α-cristobalite SiO2(101) with 4.9 single silanols per nm², band of the Si-O stretch of OH bonded to Hf and Si (one mode per cell) at the reacting site after the step Ta-O-H* + HfCl4 → Ta-O-HfCl3* + HCl (earlier: TaCl5 binds at O-H and loses Cl as HCl, then H2O replaces the grafted group's Cl with OH, releasing HCl (four times)), 1.6 nm² cell by rev-vdW-DF2 (remark: not checked against measurements; the product may have lower forms) => infrared intensity per cell for polarization perpendicular to the surface 42 km/mol
a-Si3N4 surface model with NH2 and NH terminations (areal densities of 4.3 and 4.3 nm⁻², respectively), band of the Si-N stretch of NH2 bonded to Hf and Si (one mode per cell) at the reacting site after the step N-H* + HfCl4 → N-HfCl3* + HCl, cell area 1.2 nm² by rev-vdW-DF2 (remark: not checked against measurements; one small patch, and a learned potential made the glass; the product may have lower forms) => infrared intensity per cell for polarization perpendicular to the surface 5.0 km/mol